Calculations on a metal with a share of the trapped electrons at interstitial H (charge -1; with two electrons trapped on metals) in melt-quenched amorphous InGaZnO₄ (quench rate 3 K/ps) with LAK on r2SCAN geometries (remark: such values missed their lab check, which had only other elements; a learned potential made the glass; some sites may ionize in a larger cell; some sites aren't minima in HSE06; most sites include a lasting rearrangement of the glass; most sites are probably less stable than at charge +1) yield an unsigned ¹¹⁵In QCC (C_Q), avg. of 28 In sites of 307 MHz, a lower end of the range of ¹¹⁵In C_Q magnitudes at 28 indium sites of 103 MHz, a maximum magnitude of the ¹¹⁵In quadrupolar coupling constant C_Q over 28 In sites of 505 MHz, a standard deviation (1σ) of the magnitude of the ¹¹⁵In quadrupolar coupling constant C_Q over 28 In sites of 95 MHz, a ¹¹⁵In C_Q magnitude (mean of the 6 sites with 3 O neighbors) of 319 MHz and a ¹¹⁵In C_Q magnitude (mean of the 16 sites with 4 O neighbors) of 329 MHz.